compound, space group, case, functional, remark, result
diamond-cubic germanium, No. 227, "Pt on a lattice site (Pt_Ge), at the measured lattice, charge +1, spin 1/2, about C3v symmetry, nucleus: Ge with 4 Ge at 2.45 Å, 6.14 Å from the atom with the most spin, mean of 3 alike", DFT-HSE06, sensitive to the k-mesh, N↑ − N↓ in the atom's Voronoi cell 0.025 electrons; local s-channel spin population (PAW-sphere projection) 0.004 electrons; integrated p spin density inside the atomic PAW sphere 0.012 electrons; Nd↑ − Nd↓ in the atom's PAW sphere 0.001 electrons
C-type yttrium sesquioxide, -, "H–Hf defect pair (H_i–Hf_Y), charge +1, spin 1/2, on the Y site with 6 O at a mean 2.28 Å, about C1 symmetry, nucleus: Hf with 6 O at 2.11 to 2.12 Å, part of the defect, 4.42 Å from the atom with the most spin", PBEsol on HSE06 geometries, this charge is never the stable one, N↑ − N↓ in the atom's Voronoi cell 0.002 electrons
β-trisilicon tetranitride, -, "P–Hf defect pair (P_Si–Hf_Si), charge 0, spin 1/2, about C1 symmetry, nucleus: Si with 4 N at 1.66 to 1.74 Å, 3.05 Å from the atom with the most spin", DFT-HSE06, this charge is never the stable one, N↑ − N↓ in the atom's Voronoi cell 0.010 electrons; local s-channel spin population (PAW-sphere projection) 0.004 electrons; integrated p spin density inside the atomic PAW sphere 0.006 electrons
4H-carborundum, -, "Cl–Be defect pair (Cl_C–Be_Si), 4H polytype, charge 0, spin 1/2, on the hexagonal site of C and the quasi-cubic site of Si, about C1 symmetry, nucleus: C with 4 Si at 1.86 to 1.90 Å, 4.38 Å from the atom with the most spin", r²SCAN on HSE06 geometries, -, N↑ − N↓ in the atom's Voronoi cell 0.013 electrons
monoclinic hafnium(IV) oxide, No. 14, "Ti–Lu defect pair (Ti_Hf–Lu_Hf), charge +2, spin 3/2, about C1 symmetry, nucleus: Lu with 7 O at 2.14 to 2.29 Å, part of the defect, 3.89 Å from the atom with the most spin", r²SCAN on HSE06 geometries, -, N↑ − N↓ in the atom's Voronoi cell 0.008 electrons
diamond cubic elemental silicon, No. 227, "Sb–S defect pair (Sb_Si–S_Si), charge 0, spin 1/2, about C3v symmetry, nucleus: Si with 4 Si at 2.34 to 2.36 Å, 5.83 Å from the atom with the most spin, mean of 3 alike", DFT-HSE06, the cell is far too small for this state, N↑ − N↓ in the atom's Voronoi cell 0.005 electrons; local s-channel spin population (PAW-sphere projection) 0.002 electrons; integrated p spin density inside the atomic PAW sphere 0.001 electrons
C, Fd-3m, "Si on C's site next to a vacancy of C, charge +1, spin 1/2, about C2h symmetry, nucleus: C with 4 C at 1.53 to 1.54 Å, 2.46 Å from the atom with the most spin, mean of 4 alike", r²SCAN on HSE06 geometries, -, N↑ − N↓ in the atom's Voronoi cell 0.018 electrons
HfSiO4, I41/amd, "Ti on Hf's site next to a vacancy of Hf, charge -1, spin 1/2, about C1 symmetry, nucleus: Si with 4 O at 1.63 Å, 3.41 Å from the atom with the most spin", DFT-HSE06, this charge is never the stable one, N↑ − N↓ in the atom's Voronoi cell -0.001 electrons
baddeleyite (zirconium(IV) oxide), -, "Pt on the Zr site (Pt_Zr), charge +2, spin 1, about C1 symmetry, nucleus: Zr with 7 O at 2.06 to 2.26 Å, 4.33 Å from the atom with the most spin", r²SCAN on HSE06 geometries, "a lower, rearranged state exists", N↑ − N↓ in the atom's Voronoi cell 0.001 electrons
wurtzite AlN, P63mc, "B on Al's site next to Ga on Al's site, charge +1, spin 1/2, about C1 symmetry, nucleus: Al with 4 N at 1.86 to 1.88 Å, 1.88 Å from the atom with the most spin, the higher in isotropic coupling's size of 2 such", DD-PBE0 on HSE06 geometries, -, N↑ − N↓ in the atom's Voronoi cell 0.000 electrons
θ-Al2O3, C2/m, "F on O's site next to Hf on Al's site, charge -1, spin 1/2, on the O site with 3 Al at a mean 1.83 Å and the Al site with 6 O at a mean 1.93 Å, about C1 symmetry, nucleus: Hf with 5 O at 2.07 to 2.38 Å and 1 F at 2.20 Å, part of the defect and with the most spin", DD-PBE0 on HSE06 geometries, -, N↑ − N↓ in the atom's Voronoi cell 0.446 electrons
zinc-blende SiGe, F-43m, "Mn on Si's site, an ordered alloy, charge -1, spin 2, about Cs symmetry, nucleus: Mn with 4 Ge at 2.46 to 2.52 Å, part of the defect and with the most spin", DD-PBE0 on HSE06 geometries, may be spin-contaminated, N↑ − N↓ in the atom's Voronoi cell 4.161 electrons
α-quartz SiO2, P3221, "As on Si's site next to Ga on Si's site, charge +1, spin 1/2, about C1 symmetry, nucleus: Si with 4 O at 1.60 to 1.63 Å, 3.85 Å from the atom with the most spin", PBEsol on HSE06 geometries, "HSE06, which gave the structure, may spread the hole too far", N↑ − N↓ in the atom's Voronoi cell 0.000 electrons
cubic gallium monophosphide, -, "Os on the Ga site (Os_Ga), charge 0, spin 1/2, about C3v symmetry, nucleus: Os with 4 P at 2.27 to 2.30 Å, part of the defect and with the most spin", DFT-HSE06, -, N↑ − N↓ in the atom's Voronoi cell 0.477 electrons; local s-channel spin population (PAW-sphere projection) 0.023 electrons; integrated p spin density inside the atomic PAW sphere 0.015 electrons; Nd↑ − Nd↓ in the atom's PAW sphere 0.345 electrons; f-orbital spin population in the atom's PAW sphere -0.002 electrons
HfZrO4 (hafnium zirconate), No. 7, "Y–W defect pair (Y_Hf–W_Hf), polar orthorhombic phase, Hf and Zr in alternate (001) planes, charge -1, spin 1, about C1 symmetry, nucleus: Zr with 7 O at 2.05 to 2.24 Å, 3.43 Å from the atom with the most spin", DD-PBE0 on HSE06 geometries, -, N↑ − N↓ in the atom's Voronoi cell 0.006 electrons
tetragonal SrTiO3, I4/mcm, "Re on Ti's site, charge +2, spin 1/2, about C1 symmetry, nucleus: Re with 6 O at 1.84 to 1.96 Å, part of the defect and with the most spin", PBEsol on HSE06 geometries, some of the distortion may be the host's own, N↑ − N↓ in the atom's Voronoi cell 0.487 electrons
Si2N2O (disilicon dinitride oxide), No. 36, "O–C defect pair (O_N–C_N), charge +1, spin 1/2, about C1 symmetry, nucleus: Si with 1 O at 1.61 Å, 2 N at 1.72 to 1.73 Å and 1 C at 1.81 Å, 1.81 Å from the atom with the most spin", DD-PBE0 on HSE06 geometries, -, N↑ − N↓ in the atom's Voronoi cell 0.012 electrons
ZrSiO4, I41/amd, "N on O's site, charge +2, spin 1/2, about C1 symmetry, nucleus: Si with 4 O at 1.60 to 1.78 Å, 2.58 Å from the atom with the most spin", r²SCAN on HSE06 geometries, "a lower, rearranged state exists", N↑ − N↓ in the atom's Voronoi cell 0.011 electrons
zinc-blende GaAs, F-43m, "Ga on As's site next to N on As's site, charge -1, spin 1/2, about C1 symmetry, nucleus: Ga with 1 Ga at 2.45 Å and 3 As at 2.47 to 2.50 Å, 2.45 Å from the atom with the most spin", r²SCAN on HSE06 geometries, -, N↑ − N↓ in the atom's Voronoi cell 0.064 electrons
wurtzite gallium mononitride, -, "vacancy–Mn defect pair (v_Ga–Mn_Ga), charge -3, spin 2, about Cs symmetry, nucleus: Mn with 4 N at 1.83 to 2.07 Å, part of the defect and with the most spin", DFT-HSE06, may be spin-contaminated, N↑ − N↓ in the atom's Voronoi cell 3.999 electrons; local s-channel spin population (PAW-sphere projection) 0.026 electrons; integrated p spin density inside the atomic PAW sphere 0.072 electrons; Nd↑ − Nd↓ in the atom's PAW sphere 3.787 electrons
zinc-blende boron nitride, -, "Mn on the B site (Mn_B), charge +1, spin 1/2, about D2d symmetry, nucleus: Mn with 4 N at 1.75 Å, part of the defect and with the most spin", DD-PBE0 on HSE06 geometries, -, N↑ − N↓ in the atom's Voronoi cell 1.031 electrons
hexagonal lanthanum sesquioxide, -, "Sn on the La site (Sn_La), charge 0, spin 1/2, about C3v symmetry, nucleus: Sn with 4 O at 2.09 to 2.10 Å, part of the defect and with the most spin", PBEsol on HSE06 geometries, this charge is never the stable one, N↑ − N↓ in the atom's Voronoi cell 0.390 electrons
cassiterite (tin(IV) oxide), -, "Zn on the Sn site (Zn_Sn), charge +1, spin 3/2, about Cs symmetry, nucleus: Sn with 6 O at 2.03 to 2.07 Å, 4.71 Å from the atom with the most spin, mean of 2 alike", PBEsol on HSE06 geometries, "a lower, rearranged state exists; not a gapped ground state in this method", N↑ − N↓ in the atom's Voronoi cell -0.001 electrons